Simulation summary

Crystal & Space group & Functional & EFG V_zz (B) [×10²¹ V/m²] & B-site field-gradient asymmetry parameter & Modulus of the boron nuclear quadrupole coupling e²Qq/h [MHz] & Highest ν_NQR(B) [MHz] \\
\hline
B1 S6 Y3 & Cmc2₁ & r2SCAN & -0.114 & 0.87 & 0.112 & 0.062 \\